Calculated properties

We ran r2SCAN on Ni$_4$Cu$_3$Zn (space group #139) ((100) biaxial strain, ε = -2.4%) and found that its c-axis lattice parameter is 10.95 angstrom, its crystallographic density D$_x$ is 9.495 g/cc, its nearest-neighbor distance averaged over all atoms is 2.370 angstrom, its shortest Ni–X distance (X in the first shell) is 2.361 angstrom, its longest Ni–X distance (X = first-shell neighbor) is 2.446 angstrom and its strain perpendicular to the (100) plane is 1.630 %.
When Tl$_4$CsH$_5$ (space group #166) is calculated with PBEsol, the cell volume per atom is 19 Å^3/atom.
When L10 titanium aluminide is calculated with HSE06, the elastic Debye temperature θ$_D$ is 608.5 K.
When C$_8$H$_{20}$AuF$_6$N$_4$P (space group #12) (at a pressure of 4 GPa) is calculated with HSE06+D3 (remark: doubtful), the hole effective mass m$_h$* harmonically averaged over directions is 2.601 m0.